DFT results

| crystal | space group | system | functional | surface energy [J/m²] |
|---|---|---|---|---|
| Cd$_{5}$HgTe$_{6}$(100) slab | #5 | 13.8-Å-thick slab | Stillinger-Weber (force field) | 0.59 |